{"compound": "wurtzite BeO", "space_group": "P63mc, #186", "system": "As_i center, charge state +3, free-carrier scattering neglected, directionally averaged", "method": "HSE06 (partly with r2SCAN force constants) + T-matrix and Boltzmann transport", "remark": "the same calculation in r2SCAN missed its lab check on dopants that give free carriers; the defect's scattering is probably a little low", "phononic thermal conductivity at 300 K with 1 × 10¹⁷ defects per cubic centimeter [W/(m K)]": 381, "phonon thermal conductivity at 300 K and a defect density of 1 × 10¹⁸ cm⁻³ [W/(m K)]": 366, "phonon thermal conductivity at 300 K and a defect density of 1 × 10¹⁹ cm⁻³ [W/(m K)]": 272, "κ_latt(300 K) at a defect concentration of 1×10²⁰ cm⁻³ [W/(m K)]": 97.4, "lattice thermal conductivity at 300 K for a defect concentration of 1 × 10²¹ cm⁻³ [W/(m K)]": 25.3}
{"compound": "ZB InP", "system": "Ni_In center, defect charge -1, spin moment 2 μB, phonon-electron scattering not included", "method": "r2SCAN + T-matrix and Boltzmann transport", "remark": "this method missed its lab check on dopants that give free carriers; the defect's scattering is probably a little low; leaves out scattering by the defect's spin or reorientation", "phononic thermal conductivity at 300 K with 1 × 10¹⁷ defects per cubic centimeter [W/(m K)]": 63.5, "phonon thermal conductivity at 300 K and a defect density of 1 × 10¹⁸ cm⁻³ [W/(m K)]": 58.3, "phonon thermal conductivity at 300 K and a defect density of 1 × 10¹⁹ cm⁻³ [W/(m K)]": 39.7, "κ_latt(300 K) at a defect concentration of 1×10²⁰ cm⁻³ [W/(m K)]": 17.5}
{"compound": "α-Al2O3", "space_group": "R-3c, #167", "system": "Cr_Al center, charge state -1, 4 unpaired electrons, free-carrier scattering neglected, defect concentration 1 × 10²⁰ cm⁻³", "method": "PBEsol (partly with r2SCAN force constants) + T-matrix and Boltzmann transport", "remark": "the same calculation in r2SCAN missed its lab check on dopants that give free carriers; the defect's scattering is probably a little low; leaves out scattering by the defect's spin or reorientation; sensitive to a small gap between the defect's levels", "lattice thermal conductivity perpendicular to the c axis at 300 K [W/(m K)]": 29.0, "lattice thermal conductivity along the c axis at 300 K [W/(m K)]": 29.0}
{"compound": "bixbyite In2O3", "space_group": "Ia-3", "system": "B on O's site, charge +5, B relaxed off the site, like an interstitial beside a vacancy, no free-carrier scattering, 1e20 defects/cm³", "method": "HSE06 (partly with r2SCAN force constants) + T-matrix and Boltzmann transport", "remark": "the same calculation in r2SCAN missed its lab check on dopants that give free carriers", "κL (300 K, defect mass perturbation only) [W/(m K)]": 12.8}
{"compound": "4H-SiC", "space_group": "P63mc", "system": "Al on C's site, 4H polytype, hexagonal (h) C site, charge +4, 1 unpaired electron, Al relaxed off the site, like an interstitial beside a vacancy, no free-carrier scattering, 1e20 defects/cm³, averaged over directions", "method": "HSE06 (partly with r2SCAN force constants) + T-matrix and Boltzmann transport", "remark": "the same calculation in r2SCAN missed its lab check on dopants that give free carriers; the defect's scattering is probably a little low; leaves out scattering by the defect's spin or reorientation; rough, as its electronic state depends on the k-points", "κL (300 K, defect IFC perturbation only) [W/(m K)]": 126}
{"compound": "wurtzite AlN", "system": "Zr_Al center, charge state -1, 2 unpaired electrons, free-carrier scattering neglected, defect concentration 1 × 10²⁰ cm⁻³", "method": "HSE06 (partly with r2SCAN force constants) + T-matrix and Boltzmann transport", "remark": "the same calculation in r2SCAN missed its lab check on dopants that give free carriers; the defect's scattering is probably a little low; leaves out scattering by the defect's spin or reorientation; from a small supercell, whose images affect the defect strongly", "lattice thermal conductivity perpendicular to the c axis at 300 K [W/(m K)]": 114, "lattice thermal conductivity along the c axis at 300 K [W/(m K)]": 115}
{"compound": "diamond cubic Si", "space_group": "Fd-3m", "system": "Cl on Si's site, charge +2, 1 unpaired electron, no free-carrier scattering", "method": "r2SCAN + T-matrix and Boltzmann transport", "remark": "this method missed its lab check on dopants that give free carriers; leaves out scattering by the defect's spin or reorientation; rough, as it's largely extrapolated to long waves; rough, as an atom is too loosely held to be harmonic; its structure depends on the supercell's size", "lattice thermal conductivity at 300 K for a defect concentration of 1 × 10²¹ cm⁻³ [W/(m K)]": 11.1}
{"compound": "zinc-blende InAs", "space_group": "F-43m", "system": "Co on In's site, charge -1, 3 unpaired electrons, no free-carrier scattering, 1e20 defects/cm³", "method": "r2SCAN + T-matrix and Boltzmann transport", "remark": "this method missed its lab check on dopants that give free carriers; leaves out scattering by the defect's spin or reorientation; the host's gap nearly or wholly closes in this functional", "κL (300 K, defect mass perturbation only) [W/(m K)]": 21.2}
{"compound": "zincblende Ge0.5Si0.5", "system": "Rh_Si center, ordered structure, neutral charge state with 1 unpaired electron", "method": "PBEsol (partly with r2SCAN force constants) + T-matrix and Boltzmann transport", "remark": "the same calculation in r2SCAN missed its lab check; leaves out scattering by the defect's spin or reorientation; rough, as its electronic state depends on the k-points; the real, disordered material conducts heat much less well", "phononic thermal conductivity at 300 K with 1 × 10¹⁷ defects per cubic centimeter [W/(m K)]": 107, "phonon thermal conductivity at 300 K and a defect density of 1 × 10¹⁸ cm⁻³ [W/(m K)]": 94.5, "phonon thermal conductivity at 300 K and a defect density of 1 × 10¹⁹ cm⁻³ [W/(m K)]": 62.6, "κ_latt(300 K) at a defect concentration of 1×10²⁰ cm⁻³ [W/(m K)]": 27.5}
{"compound": "zinc-blende AlP", "space_group": "F-43m", "system": "B on P's site, neutral, 2 unpaired electrons, 1e20 defects/cm³", "method": "r2SCAN + T-matrix and Boltzmann transport", "remark": "this method missed its lab check; leaves out scattering by the defect's spin or reorientation; rough, as its electronic state depends on the k-points", "κL (300 K, defect mass perturbation only) [W/(m K)]": 89.2, "κL (300 K, defect IFC perturbation only) [W/(m K)]": 44.7}
{"compound": "β-Ga2O3", "space_group": "C2/m, #12", "system": "Ni_Ga center, octahedrally coordinated Ga site, q = +1, defect density 1e20 cm⁻³, without phonon-carrier scattering, orientation-averaged", "method": "PBEsol (partly with r2SCAN force constants) + T-matrix and Boltzmann transport", "remark": "the same calculation in r2SCAN missed its lab check on dopants that give free carriers; the defect's scattering is probably a little low; the change in the bonds probably reaches beyond the atoms calculated", "lattice thermal conductivity at 300 K with a boundary scattering length of 20 nm [W/(m K)]": 5.43, "lattice thermal conductivity at 300 K with a boundary scattering length of 100 nm [W/(m K)]": 8.76, "lattice thermal conductivity at 300 K with a boundary scattering length of 1000 nm [W/(m K)]": 13.2}
{"compound": "beta-Si3N4", "space_group": "P63/m, #176", "system": "Al_Si center, neutral charge state, 1 unpaired electron, defect concentration 1 × 10²⁰ cm⁻³", "method": "HSE06 (partly with r2SCAN force constants) + T-matrix and Boltzmann transport", "remark": "the same calculation in r2SCAN missed its lab check; leaves out scattering by the defect's spin or reorientation; this method makes the pure crystal's conductivity far too high", "lattice thermal conductivity perpendicular to the c axis at 300 K [W/(m K)]": 93.5, "lattice thermal conductivity along the c axis at 300 K [W/(m K)]": 180}
{"compound": "ZnInGaO4", "space_group": "R3m", "system": "interstitial B, ordered model, charge +3, no free-carrier scattering, 1e20 defects/cm³, averaged over directions", "method": "HSE06 (partly with r2SCAN force constants) + T-matrix and Boltzmann transport", "remark": "the same calculation in r2SCAN missed its lab check on dopants that give free carriers; the defect's scattering is probably a little low; the real, disordered material conducts heat much less well", "lattice thermal conductivity at 300 K with a boundary scattering length of 20 nm [W/(m K)]": 4.26, "lattice thermal conductivity at 300 K with a boundary scattering length of 100 nm [W/(m K)]": 6.26, "lattice thermal conductivity at 300 K with a boundary scattering length of 1000 nm [W/(m K)]": 9.39}
{"compound": "BN", "space_group": "F-43m, #216", "system": "Al_i center, q = +1, no scattering by free electrons or holes", "method": "HSE06 (partly with r2SCAN force constants) + T-matrix and Boltzmann transport", "remark": "the same calculation in r2SCAN missed its lab check on dopants that give free carriers; the defect's scattering is probably a little low; rough, as it's largely extrapolated to long waves; from a small supercell, whose images affect the defect strongly", "lattice thermal conductivity at 300 K for a defect concentration of 1 × 10²¹ cm⁻³ [W/(m K)]": 67.5}
{"compound": "wurtzite ZnO", "space_group": "P63mc, #186", "system": "Sr_Zn center, charge state 0, 1×10²⁰ defects per cm³", "method": "HSE06 (partly with r2SCAN force constants) + T-matrix and Boltzmann transport", "remark": "the same calculation in r2SCAN missed its lab check", "lattice thermal conductivity perpendicular to the c axis at 300 K [W/(m K)]": 33.5, "lattice thermal conductivity along the c axis at 300 K [W/(m K)]": 33.8}
{"compound": "alpha-GaN", "system": "Cr_Ga center, neutral defect with 3 unpaired electrons, directionally averaged", "method": "HSE06 (partly with r2SCAN force constants) + T-matrix and Boltzmann transport", "remark": "the same calculation in r2SCAN missed its lab check; leaves out scattering by the defect's spin or reorientation; from a small supercell, whose images affect the defect strongly; the force constants are rough", "phononic thermal conductivity at 300 K with 1 × 10¹⁷ defects per cubic centimeter [W/(m K)]": 238, "phonon thermal conductivity at 300 K and a defect density of 1 × 10¹⁸ cm⁻³ [W/(m K)]": 235, "phonon thermal conductivity at 300 K and a defect density of 1 × 10¹⁹ cm⁻³ [W/(m K)]": 213, "κ_latt(300 K) at a defect concentration of 1×10²⁰ cm⁻³ [W/(m K)]": 133, "lattice thermal conductivity at 300 K for a defect concentration of 1 × 10²¹ cm⁻³ [W/(m K)]": 44.5}